First-principles data

## tetragonal CaCl2HNa (space group P4/nmm)
r²SCAN shifted to the HSE06 gap results
refractive index at long wavelengths: 1.73
electronic permittivity: 2.98
refractive index at 589 nm: 1.75
birefringence at long wavelengths: 0.010
birefringence at 589 nm: 0.009
Abbe number: 37

## monoclinic BaKS4V (space group P2_1/m)
r²SCAN+rVV10 shifted to the HSE06 gap results
refractive index at long wavelengths: 2.31
electronic permittivity: 5.36
refractive index at 589 nm: 2.55
birefringence at long wavelengths: 0.104
birefringence at 589 nm: 0.177
onset of direct absorption at 1 per μm: 2.70 eV

## Ba3Fe2WO9 (space group P-3m1)
r²SCAN+U shifted to the HSE06 gap results
refractive index at long wavelengths: 2.21
electronic permittivity: 4.87
refractive index at 589 nm: 2.29
birefringence at long wavelengths: 0.024
birefringence at 589 nm: 0.031
Abbe number: 19

## orthorhombic KLiTe3Th (space group Cmcm)
r²SCAN+rVV10 shifted to the HSE06 gap results
refractive index at long wavelengths: 2.57
electronic permittivity: 6.60
refractive index at 589 nm: 2.92
birefringence at long wavelengths: 0.214
birefringence at 589 nm: 0.376
onset of direct absorption at 1 per μm: 2.48 eV

## rhombohedral BaO6Se2Sr (space group R-3)
r²SCAN shifted to the HSE06 gap results
refractive index at long wavelengths: 1.77
electronic permittivity: 3.15
refractive index at 589 nm: 1.80
birefringence at long wavelengths: 0.136
birefringence at 589 nm: 0.145
Abbe number: 40

## triclinic C9H7N3 (space group P-1)
r²SCAN+rVV10 shifted to the HSE06 gap results
refractive index at long wavelengths: 1.94
electronic permittivity: 3.77
refractive index at 589 nm: 2.16
birefringence at long wavelengths: 0.850
birefringence at 589 nm: 1.275
onset of direct absorption at 1 per μm: 2.87 eV

## triclinic C4H26B14N4O26 (space group P-1)
r²SCAN+rVV10 shifted to the HSE06 gap results
refractive index at long wavelengths: 1.53
electronic permittivity: 2.33
refractive index at 589 nm: 1.54
birefringence at long wavelengths: 0.064
birefringence at 589 nm: 0.066
Abbe number: 85

## monoclinic Br6PuTi (space group C2/m)
r²SCAN+U+rVV10 shifted to the HSE06 gap results
refractive index at long wavelengths: 1.99
electronic permittivity: 3.98
refractive index at 589 nm: 2.08
birefringence at long wavelengths: 0.153
birefringence at 589 nm: 0.210
onset of direct absorption at 1 per μm: 2.81 eV

## monoclinic AgCl6Sn (space group C2/m)
r²SCAN+rVV10 shifted to the HSE06 gap results
refractive index at long wavelengths: 2.17
electronic permittivity: 4.69
refractive index at 589 nm: 2.14
birefringence at long wavelengths: 0.505
birefringence at 589 nm: 0.705
onset of direct absorption at 1 per μm: 1.68 eV

## Li6TeO6 (space group R-3)
r²SCAN shifted to the HSE06 gap results
refractive index at long wavelengths: 1.69
electronic permittivity: 2.87
refractive index at 589 nm: 1.71
birefringence at long wavelengths: 0.003
birefringence at 589 nm: 0.004
Abbe number: 49

## ZnIn2Po4 (space group I-4)
r²SCAN+rVV10 shifted to the HSE06 gap results
refractive index at long wavelengths: 3.49
electronic permittivity: 12.2
refractive index at 589 nm: 4.74
birefringence at long wavelengths: 0.134
birefringence at 589 nm: 0.192
onset of direct absorption at 1 per μm: 0.71 eV

## trigonal ordered LiBr0.8Cl0.2 (space group P3m1)
r²SCAN shifted to the HSE06 gap results
refractive index at long wavelengths: 1.65
electronic permittivity: 2.71
refractive index at 589 nm: 1.67
birefringence at long wavelengths: 0.005
birefringence at 589 nm: 0.006
Abbe number: 42

## orthorhombic MoO8Sc2Zr (space group Cmmm)
r²SCAN shifted to the HSE06 gap results
refractive index at long wavelengths: 2.28
electronic permittivity: 5.18
refractive index at 589 nm: 2.38
birefringence at long wavelengths: 0.230
birefringence at 589 nm: 0.268
Abbe number: 15

## monoclinic OsP4Ru (space group P2/m)
r²SCAN shifted to the HSE06 gap results
refractive index at long wavelengths: 3.85
electronic permittivity: 14.8
refractive index at 589 nm: 4.51
birefringence at long wavelengths: 0.378
birefringence at 589 nm: 0.682
onset of direct absorption at 1 per μm: 1.82 eV

## Cs2NaZrBr6 (space group Fm-3m)
r²SCAN+rVV10 shifted to the HSE06 gap results
refractive index at long wavelengths: 1.84
electronic permittivity: 3.38
refractive index at 589 nm: 1.71
onset of direct absorption at 1 per μm: 1.62 eV
computed onset above band gap: 0.18 eV
onset of direct absorption at 10 per μm: 1.67 eV

## tetragonal AmO12P4Tl2 (space group I-4)
r²SCAN shifted to the HSE06 gap results
refractive index at long wavelengths: 1.87
electronic permittivity: 3.49
refractive index at 589 nm: 1.77
birefringence at long wavelengths: 0.046
birefringence at 589 nm: 0.047
onset of direct absorption at 1 per μm: 1.40 eV

## monoclinic P2Se6Sr2 (space group P2_1/c)
r²SCAN+rVV10 shifted to the HSE06 gap results
refractive index at long wavelengths: 2.45
electronic permittivity: 6.01
refractive index at 589 nm: 2.60
birefringence at long wavelengths: 0.088
birefringence at 589 nm: 0.098
Abbe number: 12

## monoclinic Ca3La2N4 (space group C2/m)
r²SCAN shifted to the HSE06 gap results
refractive index at long wavelengths: 3.00
electronic permittivity: 8.99
refractive index at 589 nm: 3.33
birefringence at long wavelengths: 0.452
birefringence at 589 nm: 1.866
onset of direct absorption at 1 per μm: 0.53 eV

## triclinic C25H32N2O7 (space group P1)
r²SCAN+rVV10 shifted to the HSE06 gap results
refractive index at long wavelengths: 1.64
electronic permittivity: 2.67
refractive index at 589 nm: 1.66
birefringence at long wavelengths: 0.080
birefringence at 589 nm: 0.087
Abbe number: 40

## cubic BaNaO6WY (space group F-43m)
r²SCAN shifted to the HSE06 gap results
refractive index at long wavelengths: 2.04
electronic permittivity: 4.14
refractive index at 589 nm: 2.09
Abbe number: 24
onset of direct absorption at 1 per μm: 4.40 eV
computed onset above band gap: 0.47 eV

## triclinic P3Ru (space group P-1)
r²SCAN shifted to the HSE06 gap results
refractive index at long wavelengths: 3.67
electronic permittivity: 13.5
refractive index at 589 nm: 4.20
birefringence at long wavelengths: 0.159
birefringence at 589 nm: 0.323
onset of direct absorption at 1 per μm: 2.22 eV

## orthorhombic AsAu2BiNa4 (space group Amm2)
r²SCAN shifted to the HSE06 gap results
refractive index at long wavelengths: 3.76
electronic permittivity: 14.1
refractive index at 589 nm: 3.95
birefringence at long wavelengths: 1.684
birefringence at 589 nm: 2.157
onset of direct absorption at 1 per μm: 0.97 eV

## HgCd2S3 (space group Cmc21)
r²SCAN+rVV10 shifted to the HSE06 gap results
refractive index at long wavelengths: 2.44
electronic permittivity: 5.96
refractive index at 589 nm: 2.64
birefringence at long wavelengths: 0.010
birefringence at 589 nm: 0.046
onset of direct absorption at 1 per μm: 1.64 eV

## tetragonal Ca2ClFeO3 (space group P4/nmm)
r²SCAN+U shifted to the HSE06 gap results
refractive index at long wavelengths: 1.95
electronic permittivity: 3.82
refractive index at 589 nm: 2.01
birefringence at long wavelengths: 0.041
birefringence at 589 nm: 0.057
Abbe number: 24

## orthorhombic Cs2O3Rh (space group Cmcm)
r²SCAN+rVV10 shifted to the HSE06 gap results
refractive index at long wavelengths: 1.84
electronic permittivity: 3.37
refractive index at 589 nm: 2.43
birefringence at long wavelengths: 0.318
birefringence at 589 nm: 1.638
onset of direct absorption at 1 per μm: 2.10 eV

## Zr(O2)(SO4) (space group Pnma)
r²SCAN shifted to the HSE06 gap results
refractive index at long wavelengths: 1.70
electronic permittivity: 2.89
refractive index at 589 nm: 1.72
birefringence at long wavelengths: 0.016
birefringence at 589 nm: 0.020
Abbe number: 48

## orthorhombic CaCuScSe2Te (space group Cmcm)
r²SCAN shifted to the HSE06 gap results
refractive index at long wavelengths: 2.87
electronic permittivity: 8.23
refractive index at 589 nm: 3.48
birefringence at long wavelengths: 0.229
birefringence at 589 nm: 0.799
onset of direct absorption at 1 per μm: 1.25 eV

## C22H24CuN6O10 (space group P-1)
r²SCAN+rVV10 shifted to the HSE06 gap results
refractive index at long wavelengths: 1.66
electronic permittivity: 2.76
refractive index at 589 nm: 1.69
birefringence at long wavelengths: 0.267
birefringence at 589 nm: 0.287
Abbe number: 38

## tetragonal GaO4Sb (space group I4_1md)
r²SCAN shifted to the HSE06 gap results
refractive index at long wavelengths: 1.94
electronic permittivity: 3.76
refractive index at 589 nm: 1.97
birefringence at long wavelengths: 0.086
birefringence at 589 nm: 0.083
Abbe number: 34

## triclinic Bi2F12Hg (space group P-1)
r²SCAN+rVV10 shifted to the HSE06 gap results
refractive index at long wavelengths: 1.67
electronic permittivity: 2.79
refractive index at 589 nm: 1.71
birefringence at long wavelengths: 0.025
birefringence at 589 nm: 0.027
Abbe number: 24

## monoclinic Al2O3 (space group C2/c)
r²SCAN shifted to the HSE06 gap results
refractive index at long wavelengths: 1.68
electronic permittivity: 2.84
refractive index at 589 nm: 1.70
birefringence at long wavelengths: 0.011
birefringence at 589 nm: 0.011
Abbe number: 83
experiment: Al2O3 (R-3c): electronic permittivity 3.1 (single crystal, 300 K); Al2O3 (sapphire, R-3c): refractive index 1.768 (single crystal, at 587.6 nm), size of the birefringence 0.0079 (single crystal, at 900 nm)

## monoclinic I6Li3Y (space group C2)
r²SCAN+rVV10 shifted to the HSE06 gap results
refractive index at long wavelengths: 2.03
electronic permittivity: 4.14
refractive index at 589 nm: 2.11
birefringence at long wavelengths: 0.015
birefringence at 589 nm: 0.019
Abbe number: 20